Calculated properties

When neutral V_{Al} in Al2Si2O7 (P2_1/c) (pure-element reservoirs, 44-atom supercell) is calculated with PBEsol, the formation energy is 12.59 eV. We ran PBEsol on neutral Hf_{Zr} in ZrHfO2Se2 (Pmm2) (24-atom host supercell) and found that its mean outward shift of the defect site's first shell of neighbours is -0.009 Å and its largest shift of a host atom is 0.039 Å. We ran PBEsol on neutral Cu_{i} in CuSbF6 (Fm-3m) (32-atom host supercell) and found that its density of states within about 0.4 eV of the Fermi level is 0.415 states/eV per atom, its net spin moment of the cell is 0.000 μB and its largest spin moment on one atom is 0.000 μB. When PdCoFeMn (P4mm) is calculated with GAM (remark: doubtful: it includes the strain energy of another functional's geometry), the formation energy is 0.07 eV/atom. When Ag substituting for Zn (site 1 of 3) in MgLa2Pt3Zn4 (C222) (1 in 12) is calculated with r2SCAN, the density of states within about 0.4 eV of the Fermi level is 0.483 states/eV per atom. When TaHf2S4Se2 (C2/m) is calculated with r2SCAN+D3(BJ), the lattice constant a is 18.58 Å, the lattice constant b is 3.564 Å, the lattice constant c is 6.055 Å, the density is 6.826 g/cm³, the mean distance to the nearest neighbour is 2.526 Å and the β of the conventional cell is 90.66 °. We ran HISS on the (100) SrBaGe3 surface (Cmcm) (d_slab = 9.7 Å) and found that its theoretical band gap is 0.00 eV. When neutral V_{Te} in HgMgTe2 (P-4m2) (pure-element reservoirs, 32-atom supercell) is calculated with MACE-MPA-0 (machine-learned potential), the formation energy is 2.23 eV. When a neutral Pd-on-In antisite in PdAu2In (I-4m2) (32-atom cell) is calculated with PBEsol, the density of states within about 0.4 eV of the Fermi level is 0.349 states/eV per atom. We ran PET-OMat-S (machine-learned potential) on the (110) AlSc2Y surface (P4mm) (d_slab = 4.7 Å) and found that its surface energy is 0.98 J/m2. When Re substituting for Cu in Ba2CuO3 (Immm) (1 in 5) is calculated with PBEsol, the density of states within about 0.4 eV of the Fermi level is 0.220 states/eV per atom, the spin polarisation near the Fermi level is 23.45 %, the net spin moment of the cell is 1.021 μB and the largest spin moment on one atom is 0.427 μB. We ran SevenNet-l3i5+D3(BJ) (machine-learned potential) on neutral Cu_{Se} (4-fold site) in ZrCuCsSe3 (Cmcm) (pure-element reservoirs, 36-atom supercell) and found that its formation energy is 3.12 eV.